Calculated properties

HfTiN2 [P63/mmc] / PET-OMAD-S (machine-learned potential) / formation energy from the elements: -1.90 eV per atom
CaPtH4 [Immm], (110) surface, 12.0 Å film / LDA (remark: doubtful: it includes the strain energy of another functional's geometry) / surface energy γ: 0.49 J m-2
TiPtSe4, Nb substitutional on Ti in a sheet, substitution level 1/6 / PBEsol / energy of substitution: 1.24 eV
L12 TaCo3 [Pm-3m, cubic], Ag substitutional on Co, substitution level 1/24 / LDA / density of states within about 0.4 eV of the Fermi energy: 1.123 states/eV per atom
Zr2S3Se, 2D sheet / r2SCAN / ionization energy: 6.48 eV
WGe2 [I4/mmm, tetragonal], vanadium substitutional on W, substitution level 1/9 / r2SCAN / density of states within about 0.4 eV of the Fermi energy: 0.258 states/eV per atom
NbW2Mo4(100) surface [I4mm, tetragonal], 7.9-Å-thick slab / HISS / electron work function: 3.89 eV
PbZnO2 [P4mm] / SevenNet-0 (machine-learned potential) (remark: doubtful: it includes the strain energy of another functional's geometry) / formation energy from the elements: -1.11 eV per atom
HfZrBiSb [P-3m1, trigonal] / PET-OMAD-S (machine-learned potential) / bulk modulus: 98 GPa
double perovskite Ca2CoTeO6 / HSE06 / smallest interatomic separation: 1.919 Å
Sr8PtBi5 [I-4, tetragonal], neutral antisite Pt on the Bi sublattice (site 1 of 2), 28-atom supercell / HISS / density of states within about 0.4 eV of the Fermi energy: 0.422 states/eV per atom
Ir2CoAl(11-20) surface [P3m1, trigonal], 8.1-Å-thick slab / HSE06 / calculated bandgap energy: 0.00 eV
TaV5W6, (001) film, about 13 Å thick ({110} on the underlying cubic axes), with Hf for the outermost V / HISS / calculated bandgap energy: 0.00 eV
Hf3N2O3 [Cmc21, orthorhombic], neutral N vacancy (3-fold site), 32-atom supercell / HSE06 / calculated largest energy gap near the Fermi level: 1.702 eV / calculated HOMO-LUMO gap: 0.724 eV / cell spin magnetic moment: 1 Bohr magnetons / max. atomic spin moment m_s: 0.080 Bohr magnetons
6H-PbI2, 2D sheet, 3 layers thick / r2SCAN+D3(BJ) / ionization energy: 6.52 eV
Ba2Al3GaO8 [P3, trigonal] / PBEsol (remark: doubtful) / harmonic mean of the directional hole effective masses: 2.337 m₀
Ca2NbN3(001) surface [C2/c, monoclinic], 10.5-Å-thick slab / LDA / electron affinity: 1.80 eV
Ni2In3 [P-3m1], Re substituting for Ni, 1 in 12 / r2SCAN / a: 4.411 Å / unit-cell edge length c: 5.308 Å / mean dopant-site bond length (CN = 11): 2.792 Å / relative change in volume per atom: 1.681 %
ScSbSeTe2 [C2/m, monoclinic], 2D sheet, 2 layers thick / rVV10 / electron affinity: 4.41 eV
ZrNb2MoS8 [Pmm2] / r2SCAN+D3(BJ) / mass per unit volume: 4.381 g cm⁻³ / mean NN distance: 2.459 Å / a: 3.345 Å / unit-cell edge length b: 12.24 Å / unit-cell edge length c: 5.827 Å / average distance from Nb to its 6 nearest neighbors: 2.475 Å
HfTiNbPd(110) surface [P4mm, tetragonal], 4.6-Å-thick slab / r2SCAN / mean NN distance: 2.593 Å / geometric slab thickness excluding atomic radii: 2.479 Å / smallest interatomic separation: 2.533 Å
B8 AlAs, Cr substitutional on Al, substitution level 1/18 / r2SCAN / energy of substitution: -0.14 eV
KMgSbCl6(11-20) surface [P312, trigonal], 10.0-Å-thick slab / r2SCAN / calculated bandgap energy: 3.52 eV
Y4Zr2As5P [Cm, monoclinic] / MACE-MPA-0 (machine-learned potential) / Θ_D (elastic): 375.5 K
Ag2ZnGeSe4 [C2, monoclinic] / AK13 / calculated bandgap energy: 1.24 eV
Rb2Cd5As4 [Cmcm], neutral Cd vacancy (site 2 of 3), 44-atom cell, from the pure elements / PET-MAD-S 1.6 (machine-learned potential) / energy of formation: 1.11 eV
HfZr3Co4 [Pmmm, orthorhombic], neutral Hf vacancy, 32 atoms per supercell, pure elements as reference / N12 (remark: doubtful: it includes the strain energy of another functional's geometry) / energy of formation: 1.55 eV
W2S2SeTe [Cm, monoclinic], 2D sheet, 2 layers thick / HSE06+D3 / calculated bandgap energy: 1.29 eV
Ba8Pt3Pd2 [C2/m, monoclinic], neutral Pt vacancy (site 1 of 2), 26-atom supercell / r2SCAN / density of states within about 0.4 eV of the Fermi energy: 0.517 states/eV per atom
Co3Pd [Pm-3m, cubic] / r2SCAN / total magnetic moment per atom: 1.52 μB/atom
In7GaP4As4 [R3m], neutral P vacancy (site 1 of 4), 48-atom cell, from the pure elements / vdW-DF (remark: doubtful: it includes the strain energy of another functional's geometry) / energy of formation: 1.84 eV
Ti3Ni [Pm-3n, cubic], Zn substitutional on Ni, substitution level 1/8 / rev-vdW-DF2 / density of states within about 0.4 eV of the Fermi energy: 1.338 states/eV per atom